First-principles data

amorphous InGaZnO4 of low density (4.75 g/cm³), In atom (bonded to 5 O at 2.09 to 2.22 Å) (the higher in coupling of 2 such), defect-free, quenched sample 2 by r2SCAN (remark: such values missed their lab check, which had only other elements; a learned potential made the glass) => ¹¹⁵In C_Q 178 MHz, asymmetry parameter η of the electric field gradient tensor 0.75